- Co6IrTa in P4/mmm, No. 123, neutral Co vacancy defect (Vac_Co) (next to 8 Co and 4 Ir), 32-atom cell, from the pure elements: r²SCAN+rVV10 (remark: doubtful: it includes the strain energy of another functional's geometry) defect formation energy 1.9 eV
- In3Ga5P2As6 in P1, neutral As-on-P antisite (site 1 of 2), 32-atom cell, from the pure elements: PBEsol defect formation energy 0.1 eV
- Na2LiTlCl6 in R3, neutral Li-on-Tl antisite, 40-atom cell, from the pure elements: r²SCAN defect formation energy 1.1 eV
- ScHfIrRh in F-43m, neutral Hf-on-Rh antisite, 32-atom cell, from the pure elements: PBEsol defect formation energy 2.8 eV
- GaNb2N in P6_3/mmc, No. 194, neutral Ar at an interstitial site (Ar_i), 32-atom cell, from the pure elements: vdW-DF3-opt1 (remark: doubtful: it includes the strain energy of another functional's geometry) defect formation energy 7.5 eV
- Zn6S5Se in P31m, No. 157, neutral Se-on-S antisite defect (Se_S) (site 1 of 2), 36-atom cell, from the pure elements: r²SCAN+D4 defect formation energy 0.5 eV
- CuCoLa2C in P4/mmm, No. 123, neutral Co-on-C antisite defect (Co_C), 30-atom cell, from the pure elements: PET-OMat-S (machine-learned potential) defect formation energy 2.0 eV
- AgNi4Zr in F-43m, No. 216, neutral Ag-on-Ni antisite defect (Ag_Ni), 24-atom cell, from the pure elements: vdW-DF-C09 (remark: doubtful: it includes the strain energy of another functional's geometry) defect formation energy 1.2 eV
- rutile HfO2 in P42/mnm, neutral O interstitial, 24-atom cell, Hf-rich: MACE-MPA-0 (machine-learned potential) defect formation energy 7.2 eV
- Au3Mg2Ca3 in P-31m, No. 162, neutral Ca vacancy defect (Vac_Ca), 48-atom cell, from the pure elements: PBEsol defect formation energy 2.1 eV
- Y6Se2S3 in P-1, No. 2, neutral Se-on-Y antisite defect (Se_Y) (next to 3 S and 3 Se), 33-atom cell, from the pure elements: SevenNet-l3i5 (machine-learned potential) defect formation energy 2.4 eV
- Ga2Ag3Au8 in Cmmm, No. 65, neutral Ga-on-Au antisite defect (Ga_Au) (9-fold site), 26-atom cell, from the pure elements: SG4 (remark: doubtful: it includes the strain energy of another functional's geometry) defect formation energy 0.0 eV
- Bi2Na2K3Rb in P3m1, No. 156, neutral K vacancy defect (Vac_K) (next to 4 Bi, 3 K, 3 Na and 1 Rb), 32-atom cell, from the pure elements: MACE-MPA-0 (machine-learned potential) defect formation energy 0.6 eV
- Zn8Sc3Y in P3m1, No. 156, neutral Sc vacancy defect (Vac_Sc) (next to 1 Sc, 3 Y and 12 Zn), 36-atom cell, from the pure elements: PBEsol defect formation energy 1.3 eV
- ZnY3 in P4/mmm, No. 123, neutral O at an interstitial site (O_i), 32-atom cell, Y-rich: PBEsol defect formation energy -5.9 eV
- Pt3Se4 in R-3m, No. 166, neutral N at an interstitial site (N_i), 28-atom cell, Se-rich: PET-OMat-S (machine-learned potential) (remark: doubtful: it includes the strain energy of another functional's geometry) defect formation energy 3.3 eV
- Hg5O4Br2 in Ibam, No. 72, neutral Hg vacancy defect (Vac_Hg) (site 2 of 3), 44-atom cell, from the pure elements: HSE06 (remark: doubtful: it includes the strain energy of another functional's geometry) defect formation energy 4.4 eV
- Co3Ni4Cu in P2/m, neutral Ni-on-Co antisite (site 1 of 2), 32-atom cell, from the pure elements: r²SCAN+rVV10 (remark: doubtful: it includes the strain energy of another functional's geometry) defect formation energy -0.1 eV
- tetragonal PdO in P42/mmc, neutral O vacancy, 32-atom cell, O-rich: r²SCAN defect formation energy 2.6 eV
- TiHfP in P31m, No. 157, neutral P vacancy defect (Vac_P) (next to 3 Hf and 6 Ti), 27-atom cell, from the pure elements: PBEsol defect formation energy 4.5 eV
- Rh2Ti2La in I4/mmm, No. 139, neutral Ti vacancy defect (Vac_Ti), 25-atom cell, from the pure elements: HSE06 (remark: doubtful: it includes the strain energy of another functional's geometry) defect formation energy 2.4 eV
- Ni3IrSc2 in R-3m, No. 166, neutral Ir vacancy defect (Vac_Ir), 24-atom cell, from the pure elements: HSE06 (remark: doubtful: it includes the strain energy of another functional's geometry) defect formation energy 3.4 eV
- NbTa7N4 in P3m1, No. 156, neutral Ta vacancy defect (Vac_Ta) (site 1 of 7), 48-atom cell, from the pure elements: PBEsol defect formation energy 2.8 eV
- GaZn2Nb in P4/mmm, No. 123, neutral Ga-on-Nb antisite defect (Ga_Nb), 32-atom cell, from the pure elements: optB88-vdW (remark: doubtful: it includes the strain energy of another functional's geometry) defect formation energy 2.3 eV